DFT results

Crystal, Space group, Theory, V_zz(Cs) [×10²¹ V/m²], EFG asymmetry parameter η at the Cs site, Magnitude of C_Q(Cs) [MHz], Highest Cs NQR frequency [MHz], V_zz(P) [×10²¹ V/m²], EFG asymmetry parameter η at the P site
PdCsPS4, I4/mcm, r²SCAN+rVV10, 7.26, 0.00, 0.602, 0.129, -1.39, 0.00